{"compound": "Janus PtSSe", "space_group": "P3m1", "system": "P3m1 order with 50% unlike pairs", "method": "r2SCAN+D3(BJ)", "calculated electronic band gap [eV]": 0.0}
{"compound": "hexagonal MoSeTe", "space_group": "P-6m2", "system": "-0.75% biaxial strain in the (0001) plane", "method": "GLLB-SC", "calculated electronic band gap [eV]": 0.7}
{"compound": "monoclinic HfPtS4", "space_group": "P2/m", "system": "-2.4% biaxial strain in the (100) plane", "method": "SCAN", "calculated electronic band gap [eV]": 0.8}
{"compound": "WMoS3Te", "space_group": "P3m1", "system": "+1.5% biaxial strain in the (0001) plane", "method": "PBE0@PBE", "calculated electronic band gap [eV]": 1.4}
{"compound": "MgSiO3", "space_group": "R3c", "method": "HSE06@PBE", "calculated electronic band gap [eV]": 7.4, "lab value": "MgSiO3 (enstatite, Pbca): band gap = 8.8 eV (300 K, normal-incidence specular reflectance)"}
{"compound": "InGaO3", "space_group": "R-3", "system": "+3.38% shear strain between [1-100] and [11-20]", "method": "PBE0", "calculated electronic band gap [eV]": 3.7, "lab value": "unstrained InGaO3 (β-Ga2O3 type, C2/m): band gap = 3.3 eV (approximate)"}
{"compound": "In3Al2BN6", "space_group": "P31m", "method": "HSE06@PBE", "calculated electronic band gap [eV]": 2.0}
{"compound": "cubic sodium iodide", "space_group": "Fm-3m", "system": "at 3 GPa", "method": "DFT-PBEsol", "calculated electronic band gap [eV]": 3.9, "lab value": "NaI (Fm-3m) at ambient pressure: band gap = 5.9 eV"}
{"compound": "In3AlGa2P6", "space_group": "P31m", "method": "HSE06@PBE", "calculated electronic band gap [eV]": 1.8}
{"compound": "HfSn3O8", "space_group": "C2/m", "system": "+2.4% biaxial strain in the (001) plane", "method": "DFT-PBE", "calculated electronic band gap [eV]": 1.8}
{"compound": "trigonal CdPbSe2", "space_group": "P3m1", "method": "DFT-PBE", "calculated electronic band gap [eV]": 0.9}
{"compound": "rhombohedral BeS2Zn", "space_group": "R3m", "system": "+3% biaxial strain in the (0001) plane", "method": "DFT (LDA)", "calculated electronic band gap [eV]": 2.9}